{"compound": "MoN2", "space_group": "P63/mmc", "system": "+1.2% uniaxial strain parallel to [11-20]", "method": "PET-OMAD-S (machine-learned potential)", "energy relative to the unstrained cell [meV/atom]": 1.574, "uniaxial stress, positive in tension [GPa]": 4.570}
{"compound": "BaLaFeO4", "space_group": "I4mm", "method": "PBEsol+DMFT", "computed band gap [eV]": 1.4}
{"compound": "Zr3Sb", "space_group": "Pm-3m", "system": "at the lattice parameters of Ti3Sb", "method": "HISS", "density of states within about 0.2 eV of the Fermi level [states/eV per atom]": 1.112, "mean Fermi velocity [10⁵ m/s]": 3.495}
{"compound": "YCuS2", "space_group": "P3m1", "method": "DFT-HSE06", "lowest optical phonon at the zone centre (negative if imaginary) [cm⁻¹]": 78.92}
{"compound": "Ba6ZrSe2S6", "space_group": "Fm-3m", "method": "PET-OMAD-S+D3(BJ) (machine-learned potential)", "volume [Å³/atom]": 32}
{"compound": "Zr4CN3", "space_group": "R-3m", "system": "pressure: 6 GPa", "method": "AM05", "computed band gap [eV]": 0.0}
{"compound": "PdNi2InSb", "space_group": "P3m1", "method": "AM05", "formation energy [eV/atom]": -0.3}
{"compound": "Cd4Al3GaAs4O4", "space_group": "P1", "method": "DFT-HSE06", "computed band gap [eV]": 1.0}
{"compound": "NbMoAg2Al4", "space_group": "P-4m2", "method": "PET-OMat-S (machine-learned potential)", "lowest optical phonon at the zone centre (negative if imaginary) [cm⁻¹]": 78.89}
{"compound": "In4NAs2P", "space_group": "R3m", "method": "DFT (LDA)", "density of states within about 0.2 eV of the Fermi level [states/eV per atom]": 0.111}
{"compound": "ZrHf2B6", "space_group": "P6/mmm", "method": "mBEEF", "volume [Å³/atom]": 10}
{"compound": "ordered Hf0.5Ti0.5Ge2", "space_group": "Amm2", "system": "biaxially strained by +2.4% in the (001) plane", "method": "HISS+SOC", "density of states within about 0.2 eV of the Fermi level [states/eV per atom]": 0.222, "energy relative to the unstrained cell [meV/atom]": 15.91, "mean in-plane stress, positive in tension [GPa]": 6.044}
{"compound": "AgVGe", "space_group": "P4/nmm", "system": "at the lattice parameters of MgVGe", "method": "DFT (LDA)", "density of states within about 0.2 eV of the Fermi level [states/eV per atom]": 0.923}
{"compound": "SrTiIrGa", "space_group": "F-43m", "method": "DFT-PBEsol", "density [g/cm³]": 9.416, "mean distance to the nearest neighbour [Å]": 2.834, "lattice constant a [Å]": 6.545, "mean distance from the Sr site to its 8 nearest neighbours [Å]": 2.834}
{"compound": "ordered NiGa0.5Al0.5", "space_group": "P4/mmm", "method": "WC", "density of states within about 0.2 eV of the Fermi level [states/eV per atom]": 0.407, "mean Fermi velocity [10⁵ m/s]": 6.967}
{"compound": "In2Ga3As4P", "space_group": "Cm", "method": "DFT-PBEsol", "formation energy [eV/atom]": -0.3}
{"compound": "ordered W0.75Mo1.25Ta", "space_group": "Imm2", "method": "DFT-HSE06", "volume [Å³/atom]": 16}
{"compound": "Lu2Sc4TaO12", "space_group": "P1", "method": "DFT-PBEsol", "formation energy [eV/atom]": -3.4}
{"compound": "La3CoSb", "space_group": "Pm-3m", "method": "SCAN", "volume [Å³/atom]": 29}
{"compound": "BaNa2Y", "space_group": "P4/mmm", "method": "DFT (LDA)", "remark": "doubtful: it includes the strain energy of another functional's geometry", "formation energy [eV/atom]": 0.3}
{"compound": "CaTlInBr2Cl2", "space_group": "Cm", "method": "DFT-r2SCAN", "formation energy [eV/atom]": -1.7}
{"compound": "LiGaSeS", "space_group": "I212121", "system": "biaxially strained by +1.5% in the (001) plane", "method": "DFT-HSE06", "volume [Å³/atom]": 22}
{"compound": "AgRhS2", "space_group": "R-3m", "method": "RPA@r2SCAN", "formation energy [eV/atom]": -0.5}
{"compound": "MgIn2Te4", "space_group": "I4/m", "method": "MS2", "remark": "doubtful: it includes the strain energy of another functional's geometry", "formation energy [eV/atom]": -0.4}